Computed values

| Compound | Symmetry | Case | Theory | Shortest Ag–N bond length, q = -1 [Å] | Ag off-site displacement, q = -1 [Å] | Shortest Ag–N bond length, q = -2 [Å] | Ag off-site displacement, q = -2 [Å] |
|---|---|---|---|---|---|---|---|
| ordered Sc0.125Al0.875N | Cm | Ag_Al, an ordered alloy, on the 2a site with 4 N neighbours at a mean 1.91 Å | DD-RSH-CAM | 2.15 | 0.10 | 2.26 | 0.14 |